Simulation summary

HSE06 gives orthorhombic Ca4OS3 in No. 31 (shear strain of +3.6% between the [100] and [010] directions) (remark: without LO-TO splitting) a highest optical phonon frequency at Γ of 378 cm^-1.
SevenNet-0 (machine-learned potential) gives monoclinic ordered LiGaS1.5Se0.5 in No. 5 (shear strain of +4.5% between the [001] and [010] directions) an elastic strain energy of 2.801 meV per atom and a shear stress τ of 0.933 GPa.